With rev-vdW-DF2, we obtain for CHOH adsorbed on Ir(111) precovered with 2.9 CH2CHCH2 per nm² (1.03 nm² cell) a smallest bond length between C of the adsorbate and Ir of the surface of 1.89 Å, a r(C–H) within the adsorbate of 1.10 Å, a r(C–O) within the adsorbate of 1.32 Å and a r(O–H) within the adsorbate of 1.00 Å.